Calculated properties

- BiSbTe3 [R3m]: PET-OMat-S+D3(BJ) (machine-learned potential) lowest optical phonon at the zone centre (negative if imaginary) 43.38 cm⁻¹
- tetragonal Ga2AlP3 [No. 119], (001) in-plane biaxial strain of -0.8%: GFN1-xTB (tight binding) lowest optical phonon at the zone centre (negative if imaginary) 86.73 cm⁻¹
- monoclinic NbWTi2O8 [No. 10], (010) in-plane biaxial strain of +1%: GGA-PBEsol longest distance from O to its first shell of neighbours 2.035 Å, strain normal to the (010) plane -0.792 %
- rhombohedral RbLiIBr [No. 160]: GGA-PBEsol density 3.830 g/cm³, mean distance to the nearest neighbour 3.054 Å, lattice constant a 4.419 Å, lattice constant c 23.01 Å, mean distance from the I site to its 3 nearest neighbours 2.985 Å
- NaBiTi2O6 [P4/mmm]: GGA-PBE mean electron effective mass 0.70 electron masses
- Ga3AlP4 [Amm2], +1.5% biaxial strain in the (001) plane, other dimensions held: GGA-PBEsol static dielectric constant 12.5
- monoclinic HfMoS4 [No. 6], +2% equibiaxial strain in (001), other strain components zero: PBE+D3(BJ) density of states within about 0.2 eV of the Fermi level 0.584 states/eV per atom, energy relative to the unstrained cell 9.923 meV/atom, mean in-plane stress, positive in tension 4.253 GPa
- Hf3ZrSe8, two-dimensional crystal, uniaxial ε = +1.5% along the shortest lattice translation: HSE03 ionization potential 6.02 eV